First-principles data

## gamma-indium monoselenide [R3m], Fe_i defect, with the pure elements as reservoirs
r²SCAN+rVV10 with HSE06 band edges results
remark: a lower state may be missing; not checked against measurements
formation energy for EF in the middle of the band gap: 1.85 eV
most stable charge state with the Fermi level at midgap: 1 e